At the PBEsol on r2SCAN+rVV10 geometries level, an unsupported 6-cation-layer (111) slab cleaved from ferroelectric o-ZrO2 (Pca21) (polar axis c, with 1 × (OH⁻ added on the positive face and H⁺ added on the negative face), doped with 1 La for Zr and 1 interstitial H per 46 Å² cell, dopants in the outermost cation layer at the polarization's positive face) (remark: the same calculation in r2SCAN+rVV10 missed its lab check) shows a dopant segregation energy (mid-film reference, negative when segregation is favored) of -2.300 eV per La.